Calculated properties

TiCoSi in P-62m, -1.5% biaxial strain in the (0001) plane by DFT (PBEsol) -> strain normal to the (0001) plane 1.411 %
cubic Sn3SiC4 in P-43m, No. 215 by HSE06 hybrid DFT -> calculated smallest direct gap 2.487 eV